r2SCAN predicts that Mg2Pd8Se [Immm] has a unscreened plasma energy of free electrons of 3.56 eV, a least unscreened plasma energy over polarisations of 3.45 eV, a plasmonic quality −ε1/ε2 at 633 nm of 0.15, a sunlight absorbed by an opaque piece of 40 %, a daylight through a 10 nm film of 25 % and a width of hyperbolic range of 0.00 eV.
r2SCAN predicts that Y2PtAu3 [Pmm2] has a unscreened plasma energy of free electrons of 4.98 eV, a least unscreened plasma energy over polarisations of 4.00 eV, a lowest plasmon of 11.30 eV, a plasmonic quality −ε1/ε2 at 633 nm of 0.55, a sunlight absorbed by an opaque piece of 40 % and a daylight through a 10 nm film of 46 %.
r2SCAN predicts that AlSb2O6 [P321] has a unscreened plasma energy of free electrons of 2.19 eV, a least unscreened plasma energy over polarisations of 1.71 eV, a lowest plasmon of 1.56 eV, a width of clear window above plasmon of 0.64 eV, a sunlight absorbed by an opaque piece of 68 % and a daylight through a 10 nm film of 88 %.
r2SCAN gives Hf3Ir2Sn3 [P-62m] a unscreened plasma energy of free electrons of 3.69 eV, a least unscreened plasma energy over polarisations of 3.27 eV, a lowest plasmon of 15.78 eV, a sunlight absorbed by an opaque piece of 41 %, a daylight through a 10 nm film of 19 % and a width of hyperbolic range of 0.00 eV.
r2SCAN gives Pd8In2As [Immm] a unscreened plasma energy of free electrons of 4.55 eV, a least unscreened plasma energy over polarisations of 3.79 eV, a plasmonic quality −ε1/ε2 at 633 nm of 0.48, a sunlight absorbed by an opaque piece of 36 %, a daylight through a 10 nm film of 29 % and a width of hyperbolic range of 0.00 eV.
r2SCAN predicts that ErZnAl [P63/mmc] has a unscreened plasma energy of free electrons of 4.78 eV, a least unscreened plasma energy over polarisations of 4.46 eV, a lowest plasmon of 14.13 eV, a plasmonic quality −ε1/ε2 at 633 nm of 0.40, a sunlight absorbed by an opaque piece of 43 % and a daylight through a 10 nm film of 43 %.
r2SCAN gives MnNiPdPt [Pmmm] a unscreened plasma energy of free electrons of 5.92 eV, a least unscreened plasma energy over polarisations of 5.86 eV, a sunlight absorbed by an opaque piece of 37 %, a daylight through a 10 nm film of 17 %, a width of hyperbolic range of 0.00 eV and a mean interband ε2 from 800 to 2500 nm of 30.
r2SCAN gives CoNi4Rh4 [I4/mmm] a unscreened plasma energy of free electrons of 5.48 eV, a least unscreened plasma energy over polarisations of 5.35 eV, a lowest plasmon of 23.00 eV, a plasmonic quality −ε1/ε2 at 633 nm of 0.62, a sunlight absorbed by an opaque piece of 25 % and a daylight through a 10 nm film of 15 %.
r2SCAN gives SrNiIn6 [P4/mmm] a unscreened plasma energy of free electrons of 5.09 eV, a least unscreened plasma energy over polarisations of 4.38 eV, a lowest plasmon of 11.67 eV, a plasmonic quality −ε1/ε2 at 633 nm of 0.17, a sunlight absorbed by an opaque piece of 35 % and a daylight through a 10 nm film of 16 %.
r2SCAN gives YMgZn [Pnma] a unscreened plasma energy of free electrons of 3.47 eV, a least unscreened plasma energy over polarisations of 3.41 eV, a lowest plasmon of 12.49 eV, a sunlight absorbed by an opaque piece of 43 %, a daylight through a 10 nm film of 28 % and a width of hyperbolic range of 0.00 eV.
r2SCAN predicts that Sr3Zn2Al4 [P-6m2] has a unscreened plasma energy of free electrons of 3.55 eV, a least unscreened plasma energy over polarisations of 3.30 eV, a lowest plasmon of 11.53 eV, a plasmonic quality −ε1/ε2 at 633 nm of 0.25, a sunlight absorbed by an opaque piece of 41 % and a daylight through a 10 nm film of 36 %.
r2SCAN gives TaMoGa [I4mm] a unscreened plasma energy of free electrons of 2.92 eV, a least unscreened plasma energy over polarisations of 2.69 eV, a lowest plasmon of 20.53 eV, an interband onset of 0.31 eV, a sunlight absorbed by an opaque piece of 46 % and a daylight through a 10 nm film of 18 %.
r2SCAN gives Ti4Mo3Rh [Pmmm] a unscreened plasma energy of free electrons of 5.98 eV, a least unscreened plasma energy over polarisations of 4.86 eV, a lowest plasmon of 10.95 eV, a plasmonic quality −ε1/ε2 at 633 nm of 0.17, a sunlight absorbed by an opaque piece of 34 % and a daylight through a 10 nm film of 20 %.
r2SCAN gives ScInSn [Cmcm] a unscreened plasma energy of free electrons of 4.79 eV, a least unscreened plasma energy over polarisations of 4.09 eV, a lowest plasmon of 13.40 eV, a plasmonic quality −ε1/ε2 at 633 nm of 0.14, a sunlight absorbed by an opaque piece of 37 % and a daylight through a 10 nm film of 20 %.
r2SCAN predicts that DyMn2 [Fd-3m] has a unscreened plasma energy of free electrons of 1.44 eV, a lowest plasmon of 13.97 eV, a plasmonic quality −ε1/ε2 at 633 nm of 0.17, a sunlight absorbed by an opaque piece of 45 %, a daylight through a 10 nm film of 31 % and a mean interband ε2 from 800 to 2500 nm of 36.
r2SCAN predicts that Mg2ZrRh2 [Cmmm] has a unscreened plasma energy of free electrons of 3.82 eV, a least unscreened plasma energy over polarisations of 2.92 eV, a lowest plasmon of 10.64 eV, a plasmonic quality −ε1/ε2 at 633 nm of 0.31, a sunlight absorbed by an opaque piece of 41 % and a daylight through a 10 nm film of 32 %.